{"compound": "the aqueous cleavage of the Si-C bond of Si(OH)F2-CH2SiH3 (a cluster model of SiC or SiCO) by NH2O⁻", "system": "3 further explicit waters, etchant at 1 mol/L, associative path", "method": "PBE0-D3(BJ)/SMD//B3LYP-D4", "remark": "this method missed its lab check", "free energy of the pre-reaction complex with respect to the isolated reactants at 25 °C [kJ mol⁻¹]": -37.1, "Gibbs energy of the first transition state relative to the separated reactants (2 Si-O bonds form and H transfer, 25 °C) [kJ/mol]": 70.4, "ΔG of the adduct intermediate with respect to the separate reactants at 25 °C [kJ mol⁻¹]": 19.5, "ΔG‡(TS2) with respect to the separated reactants for Si–C scission with H transfer at 25 °C [kJ mol⁻¹]": 76.8, "Gibbs free energy of the product complex relative to the separated reactants at 25 °C [kJ mol⁻¹]": -108.0}
{"compound": "Zn-O bond cleavage in Zn(OH)(H2O)2-OIn(OH)2(H2O) (a cluster model for In, Ga, Zn or Sn oxides such as IGZO or ITO) by aqueous H3PO4", "system": "3 further explicit waters, etchant at 1 mol/L, a path on which the metal first binds the new group", "method": "ωB97M-V/SMD//B3LYP-D4", "remark": "this method missed its lab check; includes the metal's uptake of water; the metal may hold too few waters; forms with a further bridge, which can be much lower, were left out", "free energy of the pre-reaction complex with respect to the isolated reactants at 25 °C [kJ mol⁻¹]": -73.4, "activation free energy from the separated reactants to the first transition state (Zn–O bond formation) at 25 °C [kJ mol⁻¹]": -65.9, "ΔG(separated reactants → intermediate) at 25 °C, with the bond still intact and a new ligand other than water on the metal [kJ mol⁻¹]": -87.0, "G(TS2) − G(separated reactants) for Zn–O bond breaking with H transfer at 25 °C [kJ mol⁻¹]": -54.4}
{"compound": "water-induced rupture of the Si–Si bond in the model SiGe cluster SiF3-Si(GeH3)3 in aqueous medium", "system": "3 further explicit waters, in pure water, associative path", "method": "PBE0-D3(BJ)/SMD//B3LYP-D4", "remark": "this method missed its lab check", "free energy of the pre-reaction complex with respect to the isolated reactants at 25 °C [kJ mol⁻¹]": 29.8, "first transition-state free energy with respect to infinitely separated reactants (silicon–oxygen bond formation and hydrogen transfer, 25 °C) [kJ mol⁻¹]": 58.0, "free energy of intermediate 1 (adduct) at 25 °C with respect to the separated reactants [kJ mol⁻¹]": 16.4, "Gibbs energy change from the separated reactants to transition state 2 (Si–Si bond scission) at 25 °C [kJ mol⁻¹]": 77.9, "relative free energy of the bond-cleaved second intermediate bearing a new group on its center (25 °C, sum of isolated reactants set to zero) [kJ mol⁻¹]": 69.8, "Gibbs free energy of the product complex relative to the separated reactants at 25 °C [kJ mol⁻¹]": -61.0}
{"compound": "silicon nitride wet-etch step in which aqueous F⁻ with NH4⁺ breaks the Si-N bond of the model cluster Si(NHSiH3)F2-NHSiH3", "system": "3 further explicit waters, etchant at 1 mol/L, its parts already together, associative path", "method": "LC-ωPBE-D3(BJ)/SMD//B3LYP-D4", "remark": "this method missed its lab check", "free energy of the pre-reaction complex with respect to the isolated reactants at 25 °C [kJ mol⁻¹]": 23.3, "activation free energy from the separated reactants to the first transition state (Si–F bond formation) at 25 °C [kJ mol⁻¹]": 31.2, "free energy of intermediate 1 (adduct) at 25 °C with respect to the separated reactants [kJ mol⁻¹]": -5.7, "relative Gibbs energy of TS2 (hydrogen transfer, 25 °C, separated reactants as zero) [kJ mol⁻¹]": 23.8, "G_rel of intermediate 2 (adduct, 25 °C, reference: reactants at infinite separation) [kJ mol⁻¹]": 15.0, "G(TS3, Si-O forming) − G(separated reactants) at 25 °C [kJ mol⁻¹]": 47.5}
{"compound": "In–P bond oxidation in In(OH)2(H2O)-PH2 (InP cluster model) by aqueous H2O2", "system": "2 further explicit waters, etchant at 1 mol/L, multistep oxidation", "method": "ωB97M-V/C-PCM//B3LYP-D4", "remark": "this method missed its lab check; includes the metal's uptake of water; the metal may hold too few waters", "free energy of the pre-reaction complex with respect to the isolated reactants at 25 °C [kJ mol⁻¹]": -25.3, "free energy of the first intermediate with respect to the isolated reactants, after oxidant splitting with the bond intact and no new non-aqua group on the metal, 25 °C [kJ mol⁻¹]": -323.9, "Gibbs energy of the second intermediate relative to the separated reactants (with the bond whole and a new group other than water on the metal after the oxidant has split, 25 °C) [kJ/mol]": -333.1, "ΔG(separated reactants → TS3) at 25 °C with 2 H transfers in TS3 [kJ mol⁻¹]": -301.9, "Gibbs energy of the third intermediate relative to the separated reactants (with the bond whole and a new group other than water on the metal after the oxidant has split, 25 °C) [kJ/mol]": -328.0, "G_rel (TS4, In-O formation, 25 °C, zero at separated reactants) [kJ mol⁻¹]": -319.4}
{"compound": "the aqueous oxidation of the Si-H bond of Si(SiH3)3-H (a cluster model of silicon) by HO2⁻", "system": "2 further explicit waters, etchant at 1 mol/L, multistep oxidation", "method": "ωB97M-V/C-PCM//B3LYP-D4", "remark": "this method missed its lab check", "free energy of the pre-reaction complex with respect to the isolated reactants at 25 °C [kJ mol⁻¹]": 28.5, "activation free energy from the separated reactants to the first transition state (Si–O bond formation) at 25 °C [kJ mol⁻¹]": 27.6, "ΔG of the adduct intermediate with respect to the separate reactants at 25 °C [kJ mol⁻¹]": 19.0, "Gibbs free energy of the product complex relative to the separated reactants at 25 °C [kJ mol⁻¹]": -408.2}
{"compound": "aqueous oxidation of the Si-Si bond of Si(OH)3-SiH2BH3⁻ (a cluster model of boron-doped silicon) by H2O2", "system": "3 further explicit waters, etchant at 1 mol/L, one-step oxidation", "method": "ωB97M-V/SMD//B3LYP-D4", "remark": "this method missed its lab check", "free energy of the pre-reaction complex with respect to the isolated reactants at 25 °C [kJ mol⁻¹]": 21.7, "TS free energy vs. isolated reactants (2 new Si-O bonds, Si-Si and O-O cleaved, 3 H transfers) at 25 °C [kJ mol⁻¹]": 124.4, "Gibbs free energy of the product complex relative to the separated reactants at 25 °C [kJ mol⁻¹]": -533.8}
{"compound": "rupture of the Si–Si bond in SiF3-SiH3 (a cluster representing silicon) on acid hydrolysis with H3O⁺ in aqueous medium", "system": "3 further explicit waters, etchant at 1 mol/L, associative path", "method": "r2SCAN-D4/SMD//B3LYP-D4", "remark": "this method missed its lab check; probably too high, as the hydronium must stay beside the bond", "free energy of the pre-reaction complex with respect to the isolated reactants at 25 °C [kJ mol⁻¹]": 36.1, "first transition-state free energy with respect to infinitely separated reactants (silicon–oxygen bond formation and hydrogen transfer, 25 °C) [kJ mol⁻¹]": 95.7, "ΔG of the adduct intermediate with respect to the separate reactants at 25 °C [kJ mol⁻¹]": 59.7, "ΔG(separated reactants → TS2) at 25 °C (H transfer with Si–Si bond breaking) [kJ mol⁻¹]": 157.9, "Gibbs free energy of the product complex relative to the separated reactants at 25 °C [kJ mol⁻¹]": -62.2}